Calculated properties

Task: estimate the MACE-MPA-0 (machine-learned potential) result for copper gallium oxide (CuGaO₂) [P3m1].
Answer: arithmetic mean of the Voigt and Reuss shear moduli 15.88 GPa, isotropic Young's modulus in the Voigt–Reuss–Hill (VRH) scheme 41.98 GPa, elastic tensor component C11 100.8 GPa, elastic tensor component C12 55.99 GPa, elastic tensor component C13 15.14 GPa and elastic tensor component C33 39.22 GPa

Q: What does PBEsol give for NiVPt [P4/nmm] (1 + 1 superlattice)?
A: The formation energy from the elements is 0.2 eV per atom.